Simulation summary

Calculations on an intermediate of the gas-phase ligand exchange WOF4 + Al(N(CH3)2)3 → WO(N(CH3)2)F3 + Al(N(CH3)2)2F (singlet state, old and new bonds both present) with ωB97X-D3(BJ) yield an Al–F distance (bond formed in the reaction) of 1.78 Å and an Al–F Mayer BO (bond made in the reaction) of 0.67.

With ωB97X-D3(BJ), we obtain for the prereaction complex for the ligand exchange WH2(O)F2(g) + AlH3(g) → WH3(O)F(g) + AlH2F(g) (spin singlet) an Al–F distance (bond formed in the reaction) of 3.89 Å and an Al–F Mayer BO (bond made in the reaction) of 0.00.